First-principles data

NbS4Te (space group P-1); r2SCAN+rVV10 and r2SCAN; vibrational frequency with the highest IR intensity: 231 cm-1; intensity of the strongest infrared line: 386 km/mol; total IR intensity: 1007 km/mol; highest longitudinal-optic (LO) polar mode frequency: 543 cm-1